ordered Hg₀.₁₂₅Zn₀.₈₇₅S₀.₅Se₀.₅ (space group P3m1); r2SCAN meta-GGA; cell volume per atom 21.9 A^3/atom
Y2Se2Te (space group Immm); r2SCAN meta-GGA; bulk modulus B0 43 GPa